Computed values

Calculations on CH2CH2OH adsorbed on Rh(111) precovered with 1.3 hfac per nm² (1.57 nm² cell, hfac: hexafluoroacetylacetonate) with rev-vdW-DF2 yield an adsorbate net charge from Bader charge analysis of 0.00 e, an adsorption-induced work function change of -0.40 eV and a harmonic ν_max of the adsorbate of 3403 cm⁻¹.
Calculations on Sc on Al's site in TiAl3 (space group I4/mmm) (the lowest of the inequivalent sites) with PBEsol on r²SCAN geometries (remark: not checked against measurements) yield a solution energy of Sc relative to bulk Sc and bulk Al of 0.49 eV.